DFT results

A surface Si atom (bonded to 4 Ni, and to Cl and Nb of the adsorbate; 0.1 Å above the adsorbate-free surface's top heavy atom; one of 2 alike) beside reacted NbCl5 (split into Cl3Nb (on Ni and Si), Cl (on Si) and Cl (on Ni and Si)) on pristine NiSi(010) in the Pnma setting with b as the smallest lattice parameter (coverage 0.89 per nm²) was studied in r²SCAN+rVV10 (remark: the thin slab distorts; the surface is metastable, as it has a lower form; other products may be lower), where its minimum Si–Ni bond length equals 2.31 Å, its largest bond length d(Si–Ni) equals 2.56 Å, its Si–Cl bond length to the adsorbate equals 2.13 Å and its Si–Nb bond length to the adsorbate equals 2.79 Å.